Calculated properties

Crystal  System  Functional  Remark  Result
α-cristobalite SiO2(101) slab with single (Q3) silanols at a coverage of 4.9 nm⁻²  C atom (bonded to 3 H and C; one of 4 alike) of intact adsorbed Hf(OEt)4, coverage 0.61 per nm²  r2SCAN+rVV10  at best metastable, as a reacted form is lower  interatomic distance between bonded C and H atoms 1.09 Å; C–C bond length 1.52 Å; height z (z = 0 at the top heavy atom of the adsorbate-free surface) 3.3 Å
Ir(111), with a quarter layer of O in fcc hollows (2×2)  C atom (in C10H28N5Ta; bonded to 3 H and N; one of 9 alike) of reacted Ta(NMe2)5 (split into C10H28N5Ta (on Ir and O) and 2 × H (on Ir)), coverage 0.98 per nm²  r2SCAN+rVV10  other products may be lower  interatomic distance between bonded C and H atoms 1.09 Å; interatomic distance between bonded C and N atoms 1.48 Å; height z (z = 0 at the top heavy atom of the adsorbate-free surface) 2.8 Å
pristine p(2×2)-reconstructed Si(100) with buckled dimers  C atom (bonded to 3 H and Si; one of 3 alike) of intact adsorbed SiMe3(OH), coverage 0.85 per nm²  r2SCAN+rVV10  at best metastable, as a reacted form is lower  interatomic distance between bonded C and H atoms 1.09 Å; interatomic distance between bonded C and Si atoms 1.85 Å; height z (z = 0 at the top heavy atom of the adsorbate-free surface) 3.1 Å
Ru(0001), with a quarter layer of O in hcp hollows (2×2)  C atom (bonded to 2 H, C and Ga; one of 3 alike) of intact adsorbed GaEt3, coverage 0.99 per nm²  r2SCAN+rVV10  at best metastable, as a reacted form is lower  interatomic distance between bonded C and H atoms 1.10 Å; C–C bond length 1.52 Å; interatomic distance between bonded C and Ga atoms 2.00 Å; height z (z = 0 at the top heavy atom of the adsorbate-free surface) 2.3 Å
NiSi(010) (clean surface, Pnma indexing, b = shortest axis)  C atom (bonded to H and 2 C) of intact adsorbed benzene, coverage 0.89 per nm²  r2SCAN+rVV10  the thin slab distorts; the surface is metastable, as it has a lower form  interatomic distance between bonded C and H atoms 1.09 Å; lower end of the C–C bond-length range 1.41 Å; maximum bond distance r_max(C–C) 1.42 Å; height z (z = 0 at the top heavy atom of the adsorbate-free surface) 2.1 Å
adsorbate-free Mo (110) facet  C atom (in C5H5Ru; bonded to H, 2 C and Ru; one of 5 alike) of the adsorbed product of the step RuCp2 → Ru(C5H5)* + C5H5*, coverage 0.89 per nm²  r2SCAN+rVV10  the product may have lower forms  interatomic distance between bonded C and H atoms 1.08 Å; lower end of the C–C bond-length range 1.42 Å; maximum bond distance r_max(C–C) 1.43 Å; interatomic distance between bonded C and Ru atoms 2.30 Å; height z (z = 0 at the top heavy atom of the adsorbate-free surface) 3.8 Å
a-HfO2 functionalized with OH at 6.7 groups/nm²  C atom (bonded to 3 H and C; the higher in binding energy of 2 such) of intact adsorbed iPrOH, coverage 0.84 per nm²  r2SCAN+rVV10  one small patch, and a learned potential made the glass  interatomic distance between bonded C and H atoms 1.09 Å; C–C bond length 1.51 Å; height z (z = 0 at the top heavy atom of the adsorbate-free surface) -0.3 Å
aluminum nitride  complex formed by C substituting for N and a H interstitial defect, charge 0, Cs symmetry  RPBE at r2SCAN's lattice  -  C-H bond distance at the defect site 1.102 Å
β-Si3N4(0001) with 6.0 NH2 and 6.0 NH per nm²  C atom (bonded to H, O and 2 C; one of 4 alike) of intact adsorbed Hf(OiPr)4, coverage 0.67 per nm²  r2SCAN+rVV10  -  interatomic distance between bonded C and H atoms 1.10 Å; interatomic distance between bonded C and O atoms 1.41 Å; C–C bond length 1.52 Å; height z (z = 0 at the top heavy atom of the adsorbate-free surface) 3.5 Å
pristine TiN(100)  C atom (bonded to H and 2 C; one of 5 alike) of intact adsorbed aniline, coverage 0.86 per nm²  r2SCAN+rVV10  -  interatomic distance between bonded C and H atoms 1.09 Å; C–C bond length 1.39 Å; height z (z = 0 at the top heavy atom of the adsorbate-free surface) 2.9 Å
monoclinic gallium oxide  complex formed by C substituting for O and a H interstitial defect, charge -1, at a 3-fold site of O, Cs symmetry  PBEsol at r2SCAN's lattice  -  C-H bond distance at the defect site 1.096 Å
bare (0001) surface of α-Al2O3  C atom (bonded to 2 H, C and Al; C-C 1.54 Å, C-Al 1.99 Å) of intact adsorbed AlEt3, coverage 0.73 per nm²  r2SCAN+rVV10  at best metastable, as a reacted form is lower  interatomic distance between bonded C and H atoms 1.10 Å; height z (z = 0 at the top heavy atom of the adsorbate-free surface) 2.7 Å
adsorbate-free W (110) facet  C atom (in C2H6Al; bonded to 3 H and Al) of the adsorbed product of the step AlMe3 → AlMe2* + Me*, coverage 0.88 per nm²  r2SCAN+rVV10  the product may have lower forms  interatomic distance between bonded C and H atoms 1.09 Å; interatomic distance between bonded C and Al atoms 1.96 Å; height z (z = 0 at the top heavy atom of the adsorbate-free surface) 3.9 Å
bare C54-phase TiSi2(001)  C atom (bonded to H and 2 C, and to Ti of the surface; one of 3 alike) of intact adsorbed Pt(MeCp)Me3, coverage 0.64 per nm²  r2SCAN+rVV10  the thin slab distorts; the surface is metastable, as it has a lower form; partly dissociated, with a bond stretched by over 18%; at best metastable, as a reacted form is lower  interatomic distance between bonded C and H atoms 1.08 Å; lower end of the C–C bond-length range 1.39 Å; maximum bond distance r_max(C–C) 1.43 Å; C–Ti(surf) bond length 2.45 Å; height z (z = 0 at the top heavy atom of the adsorbate-free surface) 2.4 Å